Calculated properties

VPd2, (100) surface slab, slab thickness of about 12 Å
functional: HSE06
calculated band gap: 0.00 eV